Within transition-state theory on HSE06-D3(BJ)//r2SCAN+rVV10, the reaction SiH2* → SiH* + H* (decomposition of an adsorbed fragment; the group's H moves to a surface Si atom that is bonded to its site) bridging neighbouring atoms of two dimers in one row (Si and Si) on otherwise clean Si(001)-2×1 with an in-plane strain of +1.5% (lateral cell area of 2.44 nm²) (remark: r2SCAN+rVV10 missed its lab check on barriers; a bare dimer is flat rather than buckled in some state; a state with two lone dangling bonds may have a lower, spin-polarized form; on this stretched face a flat dimer may be lower) is found to have a log10(k/s⁻¹) at 400 °C of 5.6, a log10(k/s⁻¹) at 600 °C of 7.4, a log10(k/s⁻¹) at 800 °C of 8.5 and a log10(k/s⁻¹) at 1000 °C of 9.2. The etch step (*O)3Si(OH) + HF(g) + H2O(g) → (*O)3SiF + H2O(g) + H2O(g) (HF replacing OH, with H2O as the proton's relay) on amorphous SiO2 with 1.4 free OH per nm² (at the Si that starts bonded to O at 1.62, O at 1.64, O at 1.64 and O at 1.66 Å, whose 1.62 Å bond breaks, 1.45 nm² cell) was studied in transition-state theory on HSE06-D3(BJ)//r2SCAN+rVV10 with a ωB97M-V cluster correction (remark: r2SCAN+rVV10 missed its lab check on barriers; a lower adsorbed state, with the proton already passed, may exist; one patch of a glass that a learned potential made; one site of one small amorphous model; other bonds change too; the products lie above the transition state; the surface is metastable, as it has a lower form), where its decadic logarithm of the barrier-crossing rate constant in s⁻¹ from the adsorbed state at 25 °C equals 1.2, its decadic logarithm of the barrier-crossing rate constant in s⁻¹ from the adsorbed state at 250 °C equals 5.7 and its decadic logarithm of the barrier-crossing rate constant in s⁻¹ from the adsorbed state at 600 °C equals 8.0. The reaction GeCl2(g) + H* → GeHCl2* (insertion in a surface bond) at a surface Ge atom next to Si on H-covered Si(001)-2×1 (2.36 nm² cell) was studied in transition-state theory on r2SCAN+rVV10 (remark: not checked against measurements), where its decadic logarithm of the unimolecular rate constant (s⁻¹) for reaction of the adsorbed complex at 800 °C equals 6.9 and its decadic logarithm of the unimolecular rate constant (s⁻¹) for reaction of the adsorbed complex at 1000 °C equals 7.8.